DFT results

## monoclinic Mg6Sn5Bi (C2/m), antimony at the tin position (site 3 of 3), 1 in 10
HSE06 results
substitution energy: -0.11 eV